Computed values

r2SCAN+rVV10 gives orthorhombic Ca<sub>2</sub>ZnBiSb (Cmc2<sub>1</sub>, no. 36) a mean atoms-in-molecules (AIM) basin volume for Ca of 15.3 Å3, a mean atoms-in-molecules (AIM) basin volume for Zn of 18.9 Å3, a mean atoms-in-molecules (AIM) basin volume for Bi of 49.5 Å3 and a mean atoms-in-molecules (AIM) basin volume for Sb of 42.4 Å3.